First-principles data

bond scission in MoF6* yielding MoF5* + F* on Si-terminated Mo3Si(110) after adsorption of an additional 8.9 Si atoms nm⁻², slab cell with a surface area of 1.35 nm² | harmonic transition-state theory on optB88-vdW//rev-vdW-DF2 (remark: the same calculation in rev-vdW-DF2 missed its lab check on clean surfaces' barriers; may be too fast, as any rise to the separated fragments isn't counted; further bonds break past the saddle) | decadic logarithm of the forward rate coefficient in s⁻¹ at 200 °C: 8.8 | decadic logarithm of the forward rate coefficient in s⁻¹ at 300 °C: 9.4 | decadic logarithm of the forward rate coefficient in s⁻¹ at 400 °C: 9.8 | log10 of the reaction probability per incident gas molecule at 300 °C: 0.0
gas-phase oxidative addition TaHCp2 + PH3 → TaH2(PH2)Cp2 | r²SCAN-D4//ωB97X-D3(BJ) (remark: the same calculation in ωB97M-V missed its lab check on transition metals' reaction enthalpies; strong spin-orbit coupling is left out) | enthalpy of reaction at 298 K: -135.3 kJ/mol